First-principles data

- C2I6SiY6 (C2/m, monoclinic): SevenNet-l3i5 (machine-learned potential) (remark: doubtful: it includes the strain energy of another functional's geometry) enthalpy of mixing ΔH_mix from the R-3m end members Y2CI2 and Y2SiI2 25.16 meV atom⁻¹
- Y6Si2CI6 (C2/m): SevenNet-l3i5 (machine-learned potential) (remark: doubtful: it includes the strain energy of another functional's geometry) enthalpy of mixing ΔH_mix from the R-3m end members Y2CI2 and Y2SiI2 25.53 meV atom⁻¹